Calculated properties

compound & space group & method & elastic shear modulus [GPa] & modulus of elasticity in tension [GPa] \\
\hline
trigonal Pb₃Se₂S & P3̄m1, #164 & r²SCAN+rVV10 & 31 & 79 \\
trigonal CoAl₅(BO₃)₆ & P321, #150 & r²SCAN & 154 & 377 \\
trigonal indium antimonide (InSb₂) & P3̄m1, #164 & r²SCAN & 20 & 53 \\
orthorhombic Y-Tc compound YTc₂ & Pbcm, #57 & r²SCAN & 18 & 52 \\